DFT results

With optB86b-vdW, we obtain for CoRu2 (space group Fm-3m) a magnetization M of 0.5 μB/atom.
Calculations on monoclinic CaMnSSe (space group Cm) (-1.6% strain applied along the [100] axis) with PBE yield a magnetization M of 0.0 μB/atom.
Calculations on trigonal Cu2FeSSe2 (space group P3m1) with PBE yield a magnetization M of 0.3 μB/atom.
Calculations on trigonal CdCr2SiO6 (space group P-3m1) with LDA yield a magnetization M of 0.4 μB/atom.
Calculations on monoclinic Co4GeSi3 (space group Pm) with LAK yield a magnetization M of 0.3 μB/atom.
Calculations on cubic TaCoW2 intermetallic (space group F-43m) with PBEsol (remark: not the ground state) yield a magnetization M of 0.4 μB/atom.
Calculations on rhombohedral NaTiNBr (space group R3m) with PBE yield a magnetization M of 0.3 μB/atom.
Calculations on tetragonal Fe2CoPt5Ni2 intermetallic (space group P4mm) ((100)-plane biaxial strain: +0.5%) with PBE yield a magnetization M of 1.1 μB/atom.
With LDA, we obtain for Cr2MnSb3 (space group P-3m1) (+1% biaxial strain in the (0001) plane) a magnetization M of 1.3 μB/atom.
Calculations on orthorhombic Fe3Co2Pt intermetallic (space group Imma) ((001)-plane biaxial strain: +1%) with PBE yield a magnetization M of 2.0 μB/atom.
With PBE, we obtain for monoclinic VHfS4 (vanadium hafnium sulfide) (space group C2/m) a magnetization M of 0.2 μB/atom.
With PBE+U, we obtain for trigonal Ag2VOF5 (space group P3_1) a magnetization M of 0.0 μB/atom.
Calculations on orthorhombic CuCo2Ni intermetallic (space group Pmm2) (shear strain of +3.38% between the [100] and [001] directions) with PBE yield a magnetization M of 1.0 μB/atom.
Calculations on cubic K2AgCrF6 (potassium silver chromium fluoride) (space group Fm-3m) with PBE+U yield a magnetization M of 0.3 μB/atom.
With PBEsol, we obtain for KCrAs (space group P4/nmm) a magnetization M of 0.0 μB/atom.
With r²SCAN, we obtain for orthorhombic BaTi2Mn2O9 (barium titanium manganese oxide) (space group Pmmn) a magnetization M of 0.4 μB/atom.